Simulation summary

atomic H adsorbed on Ir(111), with a quarter layer of O in fcc hollows (2×2), coverage 0.98 per nm² / vdW-DF2 / d_min(H_ads-Ir_surf): 1.61 Å